Calculated properties

Q: What does transition-state theory on ωB97M-V//r2SCAN+rVV10 give for the reaction Si-H* + SiCl4 → Si-SiCl3* + HCl (ligand exchange on a hydrogen-ended surface) on dimerized Si(100)-(2×1), θ(H) = 1 ML, one H on every dimer atom (1.18 nm² cell) (remark: not checked against measurements)?
A: The log10 r (r in s⁻¹ per free site), from the gas phase at 1 Torr and 100 °C is -22.4, the log10 r (r in s⁻¹ per free site), from the gas phase at 1 Torr and 200 °C is -17.2, the log10 r (r in s⁻¹ per free site), from the gas phase at 1 Torr and 300 °C is -13.8, the log10 r (r in s⁻¹ per free site), from the gas phase at 1 Torr and 400 °C is -11.3, the base-10 logarithm of the rate constant (s⁻¹) at 100 °C, with the adsorbed state as the initial state is -16.0 and the base-10 logarithm of the rate constant (s⁻¹) at 200 °C, with the adsorbed state as the initial state is -9.9.